## tetragonal Cd4La in #139, sheared by +5.4% between the [100] and [001] axes
DFT (r2SCAN) results
mean distance to the nearest neighbour: 2.915 Å
shortest distance from Cd to its first shell of neighbours: 2.737 Å
longest distance from Cd to its first shell of neighbours: 3.292 Å

## anti-Ruddlesden-Popper Ba4Sb2O, uniaxial ε_[110] = +3%, ε_⊥ = 0
DFT (r2SCAN) results
mean distance to the nearest neighbour: 3.052 Å
shortest distance from O to its first shell of neighbours: 2.677 Å
longest distance from O to its first shell of neighbours: 2.677 Å

## orthorhombic Ba2SbVO6 in #38, constrained to the Pb2SbVO6 lattice
DFT (PBE) results
mean distance to the nearest neighbour: 1.953 Å
mean distance from the Ba site to its 5 nearest neighbours: 2.649 Å

## RuCoPtSi6 in Imm2
DFT (PBE) results
remark: doubtful
mean distance to the nearest neighbour: 2.360 Å
lattice constant b: 5.926 Å
lattice constant c: 11.52 Å
mean distance from the Pt site to its 8 nearest neighbours: 2.527 Å